CaScO(AsO4) (space group C2/c), (100) surface, ending in O over O and CaScOAs by r2SCAN meta-GGA → γ<sub>surf</sub> 0.5 J m-2
BaGe2S5 (space group Fd-3m), (100) surface, ending in S over 2 S (out of Ge2S2), half a plane of Ba, 2 Ge (out of Ge2S2) and 4 S, from the bulk band edges by r²SCAN+rVV10 → IP 7.0 eV
CuO<sub>6</sub>Y<sub>3</sub> (space group P-1, No. 2), Cl<sub>O</sub>, crystallographic site 2i, (x, y, z) = (0.15, 0.29, 0.39) by r²SCAN with HSE06 band edges → free-to-bound emission linewidth at 300 K (hole capture in charge state 0) 0.48 eV
delafossite CuRhO2 (space group R-3m), N on O's site, in the growth that favours it most by r²SCAN with HSE06 band edges (remark: further charges may be stable) → formation energy (E<sub>F</sub> = E<sub>g</sub>/2) 1.91 eV
B<sub>6</sub>InMnO<sub>18</sub>Sr<sub>6</sub> (space group P-1, No. 2) by r²SCAN+U → formation energy per atom -3.0 eV per atom
IrSSn(100) (space group P2<sub>1</sub>/c, No. 14), terminated by S over Ir by r2SCAN meta-GGA → γ<sub>surf</sub> 0.7 J m-2
ScAsS3 (space group Pnma), (101) surface, ending in As over S and S, from the bulk band edges by r²SCAN+rVV10 → IP 5.3 eV
AgInS<sub>2</sub> (silver indium disulfide) (space group R-3m, No. 166), (11-20)-oriented surface, terminated by AgInS<sub>2</sub> over AgInS<sub>2</sub>, from the bulk band edges by HSE06 hybrid DFT → electron affinity (EA) 5.1 eV